Computed values

When RbInSbH (P3m1) is calculated with PBEsol (remark: doubtful: two programs disagree under PBEsol), the average electronic part of the relative permittivity is 9.339 and the zero-frequency electronic refractive index (directional average) is 3.056.
When B5N2As2Sb (R3m) is calculated with GFN1-xTB (tight binding), the V/N is 11.2 Å³ per atom.
When KFr2IBr2 (C2/m) is calculated with HSEsol, the calculated bandgap is 4.52 eV.
We ran HSE06+D3(BJ) on Ga2Te4S (C2/m) and found that its heat of formation is -0.20 eV/atom.
We ran PET-MAD-S 1.6 (machine-learned potential) on Cd4SbAsI2 (I-4) and found that its K_0 is 28 GPa.
When Sn2AlGaFe4 (Pmmm) is calculated with BLYP (remark: doubtful: it includes the strain energy of another functional's geometry), the heat of formation is 0.32 eV/atom.
We ran PBEsol on V3Zr3N4 (R32) and found that its elastic stiffness coefficient c33 is 392.6 GPa, its elastic stiffness coefficient c44 is 108.1 GPa, its VRH Poisson's ratio is 0.296, its polycrystalline longitudinal sound velocity is 7.634 km/s, its v_t (polycrystal) is 4.108 km/s and its θ_D from the mean sound velocity is 600.6 K.
When IrPdO4 (Cmmm) (+0.75% biaxial strain in the (001) plane) is calculated with HSE06, the calculated bandgap is 0.00 eV.